Calculated properties

Task: estimate the HSE06 ΔSCF on r2SCAN+rVV10 geometries result for a C atom (in C5H14InO; bonded to 3 H and C; one of 2 alike) of reacted InMe2(OiPr) (turned into C5H14InO (with H from the slab, on O)) on α-cristobalite SiO2(101) surface with 4.9 single silanol groups per nm² (adsorbed at a surface density of 0.61 × 10¹⁴ per cm²) (remark: not checked against measurements; other products may be lower).
Answer: core-level C 1s binding-energy shift (relative to C bonded to 3 H and C in gaseous InMe2(OiPr), a mean over 2 such atoms) 0.74 eV